crystal, case, theory, lattice constant a [Å], lattice constant c [Å], density [g/cm³], mean distance to the nearest neighbour [Å], shortest distance from Ba to its first shell of neighbours [Å], longest distance from Ba to its first shell of neighbours [Å], observed
tetragonal perovskite BaTiO3, at p = 7.5 GPa, PBE, 3.966, 4.027, 6.113, 2.096, 2.785, 2.868, "BaTiO3 (perovskite, P4mm) at ambient pressure: density 6.02 g/cm³; BaTiO3 (tetragonal perovskite, P4mm) at ambient pressure: a = 3.992, c = 4.032 Å"